Calculated properties

Task: estimate the HSE06 result for the vacancy–Zr complex (V_Al–Zr_Al) in 2H-AlN (charge +1, spin 3/2, about Cs symmetry, nucleus: N with 2 Al at 1.84 to 1.85 Å and 1 Zr at 1.96 Å, 3.27 Å from the atom with the most spin) (remark: the ground state is unsure).
Answer: principal ¹⁴N hyperfine value (smallest in size) 3.25 MHz, principal ¹⁴N hyperfine value (middle in size) 3.25 MHz, principal ¹⁴N hyperfine value (largest in size) 10.0 MHz and core-polarization part of the isotropic ¹⁴N hyperfine coupling -2.41 MHz